{"compound": "tetragonal CuPTe3", "space_group": "P4_2/mnm", "system": "biaxial ε∥ = -1.5%, (001) plane", "method": "HSE06", "computed energy gap [eV]": 0.0}
{"compound": "trigonal GeSi5", "space_group": "P-3m1", "system": "uniaxially strained by -2% along [0001]", "method": "Tersoff (force field)", "minimum optical phonon frequency ω_min at the Γ point (imaginary modes negative) [cm-1]": 62.04}
{"compound": "HfTiNi2Si2", "space_group": "R3m", "method": "DD-r²SCANH", "computed energy gap [eV]": 1.0}
{"compound": "orthorhombic Cs2MgGe", "space_group": "Cmcm", "method": "SOGGA", "bulk modulus K [GPa]": 13}
{"compound": "monoclinic Ba2InTe4", "space_group": "P2_1/m", "system": "biaxial ε∥ = +3%, (001) plane", "method": "r2SCAN", "lattice parameter along the a axis [Å]": 8.622, "b lattice parameter [Å]": 7.040, "cell length c [Å]": 9.743, "D_calc [g/cc]": 5.303, "nearest-neighbor distance averaged over all atoms [Å]": 3.010, "minimum first-shell distance around Ba [Å]": 3.558}
{"compound": "orthorhombic MnCoZn4", "space_group": "Immm", "system": "in the MnRuZn4 lattice", "method": "HSE06", "computed energy gap [eV]": 0.0}
{"compound": "ferruccite (NaBF4)", "space_group": "Cmcm", "system": "+1.2% uniaxial strain along [001]", "method": "HSE06@PBE", "computed energy gap [eV]": 10.3}
{"compound": "monoclinic TaPt2Se3Te3", "space_group": "Cm", "system": "at 4 GPa", "method": "r²SCAN+D3(BJ)-ATM+SOC", "density of states N(E) averaged over approximately EF ± 0.2 eV [states/eV per atom]": 0.488}